With HSE06, we obtain for SrAg$_{2}$GaGe (No. 44) (remark: without LO-TO splitting) a highest optical phonon frequency at Γ of 203 1/cm.

Calculations on SrScS$_{2}$Cl (No. 12) with PBEsol yield an effective mass of electrons of 0.66 m₀.

With r2SCAN, we obtain for TiGe2O6 (P-31m) a formation enthalpy of -2.3 eV/atom.

Calculations on LuGdO$_{4}$ (No. 8) with HSE06 yield a computed band gap of 5.6 eV.

Calculations on BaCrNiAs$_{2}$ (No. 119) ((100) plane strained biaxially by +3.6%) with PBEsol yield a near-Fermi-level density of states (DOS, window half-width ≈ 0.2 eV) of 0.523 states/eV per atom, a spin polarization P close to the Fermi level of 60.33 %, a largest on-site spin moment of 2.158 μ_B, an E$_{strain}$ of 20.90 meV per atom and a mean biaxial stress (tension positive) of 4.441 GPa.

Calculations on Sc$_{2}$SbBi (No. 194) (ε$_{biax}$ = +1.5% in the (0001) plane, all other strains zero) with rSCAN yield a near-Fermi-level density of states (DOS, window half-width ≈ 0.2 eV) of 0.188 states/eV per atom.

With r2SCAN, we obtain for Zn2Si (Fm-3m) (-1% biaxial strain in the (001) plane) a mean atomic volume of 16 A^3/atom.

With PBEsol, we obtain for Cu2GeTe3 (Imm2) (+2% biaxial strain in the (010) plane) a near-Fermi-level density of states (DOS, window half-width ≈ 0.2 eV) of 0.211 states/eV per atom, an E$_{strain}$ of 6.792 meV per atom and a mean biaxial stress (tension positive) of 2.010 GPa.